CuCoAl2 intermetallic (P4/mmm)
functional: WC
density of states within about 0.2 eV of the Fermi level: 0.515 states/eV per atom
mean Fermi velocity: 4.675 10⁵ m/s

NaLiMg2F6 (Amm2)
functional: MS2
remark: doubtful
hole mass (harmonic mean over directions): 2.260 m_e

ordered CaZr0.5Ti0.5O3 (I4/m)
functional: r²SCAN
volume: 12.2 Å³ per atom

LaGa2 (Imma)
functional: optB88-vdW
density of states within about 0.2 eV of the Fermi level: 0.658 states/eV per atom

molybdenum ditelluride (MoTe2), nanosheet
functional: HSE06@PBE
calculated band gap: 1.62 eV

Ca3Hg3As2P (P-6)
functional: PBE+SOC
remark: doubtful: it includes the strain energy of another functional's geometry
formation energy: -0.73 eV per atom

HfTaCSi (R3m)
functional: PET-OMat-S (machine-learned potential)
bulk modulus: 177 GPa

SnF2 (P41212), +1% biaxial strain in the (110) plane
functional: GGA-PBE
lowest optical phonon at the zone centre (negative if imaginary): 28.57 cm⁻¹
mean electronic relative permittivity: 3.159
long-wavelength refractive index (mean over directions): 1.777

Mo4SSe7 (Pm), -1.5% biaxial strain in the (001) plane
functional: GFN1-xTB (tight binding)
remark: doubtful: it relaxed to a cell whose proportions differ from the given one's by over 8%
volume: 19.4 Å³ per atom

ordered Sn0.1Si0.4Ge0.5 (R3m), -0.8% strain applied along the [0001] axis
functional: GGA-PBEsol
mean transverse strain: 0.165 %

ordered BaHf0.5Zr0.5O3 (P4/mmm), at a pressure of 1.5 GPa
functional: GGA-PBEsol
remark: without LO-TO splitting
highest zone-center phonon frequency: 745 cm⁻¹

YScInN3 (yttrium scandium indium nitride) (C2/m)
functional: optB88-vdW
calculated smallest direct gap: 1.125 eV

Pd3Fe intermetallic (C2/m), at the lattice parameters of Ni3Fe
functional: GGA-PBE
net magnetic moment: 0.92 μB per atom
expt.: unstrained Pd3Fe (Cu3Au type, Pm-3m): saturation moment per atom 1.1 μB (atomically ordered, low temperature)

Mg4As2BrCl (P2/m)
functional: GGA-PBE
lowest optical phonon at the zone centre (negative if imaginary): -62.66 cm⁻¹

LuSbO4 (P21212)
functional: SevenNet-0+D3(BJ) (machine-learned potential)
volume: 12.5 Å³ per atom

SrAgMnAs2 (I-4m2), on the lattice of SrCuMnAs2
functional: LAK
net magnetic moment: 0.81 μB per atom